First-principles data

TiVSi₂ (space group Immm) was studied in GGA-PBEsol, where its N(E) within ~0.2 eV of EF equals 0.624 states/eV per atom and its average electron speed at the Fermi level equals 4.136 10⁵ m/s. A (110)-oriented surface of LaIrP (space group I4₁md) (4.4 Å thick) was studied in GGA-PBEsol, where its surface energy per unit area equals 1.22 J m⁻².